DFT results

| Crystal | System | Theory | Minimum Y–C distance between central atom and ligand [Å] | Largest Y–C separation between centre and ligand [Å] | Distance between the yttrium and sulfur atoms [Å] | Cp(centroid)–Y–Cp(centroid) angle [degrees] | Minimum Cp–Y–S angle [degrees] | Largest Cp(centroid)–Y–S angle [degrees] |
|---|---|---|---|---|---|---|---|---|
| gaseous YCp2(SH) | name: bis(cyclopentadienyl)(sulfanyl)yttrium | ωB97X-D3(BJ) | 2.591 | 2.608 | 2.575 | 135 | 109 | 116 |